Calculated properties

4H-SiC, C-site Be, at the 2a Wyckoff position with 4 Si nearest neighbours, average distance 1.89 Å / r2SCAN / Bader charge on Be for defect charge state q = +4 1.54 e / Bader charge on Be for defect charge state q = +3 1.51 e / Bader charge on Be for defect charge state q = 0 1.34 e / Bader charge on Be for defect charge state q = -1 1.35 e / Bader charge on Be for defect charge state q = -2 1.38 e
gaseous Ta(SH)2⁻, triplet, anion of: bis(sulfanyl)tantalum / ωB97X-D3(BJ) (remark: a ground state's spin is unsure) / ZPVE 0.433 eV / lowest harmonic vibrational wavenumber 68 cm^-1 / harmonic wavenumber of the highest-frequency mode 2448 cm^-1